Calculated properties

| crystal | symmetry | system | method | result | experimental value |
|---|---|---|---|---|---|
| TiV4Mo3 | P4/mmm | - | PET-OMat-S (machine-learned potential) | stiffness matrix element C44 14.88 GPa; Poisson's ratio from the Hill-averaged bulk and shear moduli 0.428 | - |
| tungstenite (tungsten disulfide) | P63/mmc, hexagonal | P = 6 GPa | HSE06+D3(BJ) | calculated energy band gap 1.2 eV | WS2 (P63/mmc) at ambient pressure: band gap 1.4 eV (bulk, indirect) |